Calculated properties

Calculations on Sr3CaSn16 (Imm2) with DFT-r2SCAN yield an average Bader volume of Sr of 19.8 Å^3, an average Bader volume of Ca of 15.2 Å^3 and an average Bader volume of Sn of 31.1 Å^3.
Calculations on C<sub>8</sub>H<sub>8</sub>BrNO (P-1, No. 2) with r2SCAN+rVV10 yield an energy above the convex hull of 333 meV per atom, a crystal binding energy relative to isolated atoms of 4.77 eV/atom and a crystal density of 1.80 g/cm³.
With DFT-r2SCAN, we obtain for Al<sub>3</sub>La<sub>3</sub>Zn<sub>8</sub> (Immm, No. 71) a stiffness matrix element C<sub>44</sub> of 49.4 GPa, a stiffness matrix element C<sub>55</sub> of 38.4 GPa and a stiffness matrix element C<sub>66</sub> of 56.7 GPa.
With r2SCAN+rVV10, we obtain for Rb2U2VSe6 (C2/m) a net magnetization of 0.64 μ_B/atom.